Calculated properties

formula, system, method, remark, shortest axis of the pseudocubic unit cell [Å], intermediate pseudocubic lattice constant [Å], largest pseudocubic lattice parameter [Å]
P42/nmc tetragonal ZrO2 containing 6.25% silicon on the metal sites, "clamped to the polar phase's (111) plane at +2% biaxial strain, in its own lowest orientation, one quasi-random Zr30Si2O64 cell", DFT-LDA, "not checked against measurements; the tetragonal cell is distorted, and is tetragonal only on average", 5.031, 5.095, 5.160